Calculated properties

Task: estimate the DFT-PBEsol result for Zn2Cu2RbAs3 [P-4m2].
Answer: calculated bandgap energy 0.00 eV